Crystal	Symmetry	Theory	Result
K3V3O8	P-3m1	r²SCAN+U, with HSE06's ε∞	maximum zone-center phonon frequency with LO-TO splitting 1011 cm⁻¹; static birefringence Δn(0) 0.729
double perovskite CuSr2TeO6	-	r²SCAN+U, with HSE06's ε∞	maximum zone-center phonon frequency with LO-TO splitting 754 cm⁻¹; static birefringence Δn(0) 0.196
hexagonal As3 Ba5 O13	P6$_{3}$/m	r²SCAN, with HSE06's ε∞	maximum zone-center phonon frequency with LO-TO splitting 854 cm⁻¹; Reststrahlen band width (Re ε < 0) within 770–1250 cm⁻¹ 47.9 cm⁻¹
orthorhombic B2 Ni5 O10 Zr1	Pmc2$_{1}$	r²SCAN+U, with HSE06's ε∞	maximum zone-center phonon frequency with LO-TO splitting 1341 cm⁻¹
monoclinic As2 Cu1 O6	C2/m	r²SCAN+U, with HSE06's ε∞	maximum zone-center phonon frequency with LO-TO splitting 783 cm⁻¹; static birefringence Δn(0) 0.377
monoclinic V$_{2}$O$_{3}$	-	r²SCAN+U, with HSE06's ε∞	maximum zone-center phonon frequency with LO-TO splitting 767 cm⁻¹; highest principal index of refraction 2.45
fresnoite-type K$_{2}$V$_{3}$O$_{8}$	-	r²SCAN+U, with HSE06's ε∞	maximum zone-center phonon frequency with LO-TO splitting 1050 cm⁻¹; static birefringence Δn(0) 0.93
B-Gd$_{2}$O$_{3}$	-	r²SCAN, with HSE06's ε∞	maximum zone-center phonon frequency with LO-TO splitting 616 cm⁻¹; static birefringence Δn(0) 1.26
monoclinic Ba4 Ca1 Cu2 F28 V4	C2	r²SCAN+U, with HSE06's ε∞	maximum zone-center phonon frequency with LO-TO splitting 712 cm⁻¹
orthorhombic CrVO$_{4}$	Cmcm	r²SCAN+U, with HSE06's ε∞	maximum zone-center phonon frequency with LO-TO splitting 1017 cm⁻¹; highest principal index of refraction 2.17
AlTa2O6	P42/mnm	r²SCAN, with HSE06's ε∞	maximum zone-center phonon frequency with LO-TO splitting 845 cm⁻¹
monoclinic copper vanadium oxide Cu$_{5}$V$_{2}$O$_{10}$	P2$_{1}$/c	r²SCAN+U, with HSE06's ε∞	maximum zone-center phonon frequency with LO-TO splitting 1032 cm⁻¹; static birefringence Δn(0) 1.055
monoclinic Mo1 O5 P1	Cc	r²SCAN+U, with HSE06's ε∞	maximum zone-center phonon frequency with LO-TO splitting 1185 cm⁻¹
DyFeO$_{3}$ orthoferrite	-	r²SCAN+U, with HSE06's ε∞	maximum zone-center phonon frequency with LO-TO splitting 666 cm⁻¹
Co2Mn3O8	Pmn21	r²SCAN+U, with PBEsol+U's ε∞	maximum zone-center phonon frequency with LO-TO splitting 721 cm⁻¹
orthorhombic cadmium manganese telluride Cd$_{3}$MnTe$_{4}$	Pmm2	r²SCAN+rVV10, with PBEsol+U's ε∞	maximum zone-center phonon frequency with LO-TO splitting 199 cm⁻¹